{"formula": "trigonal Sn₃SSe₅", "sg": "P3m1", "case": "-1.5% uniaxial strain along [0001]", "xc": "PET-OMat-S+D3(BJ) (machine-learned potential)", "cell volume per atom [Å³ per atom]": 25}
{"formula": "monoclinic CoPd", "sg": "Pm", "xc": "MEAM (force field)", "cell volume per atom [Å³ per atom]": 13}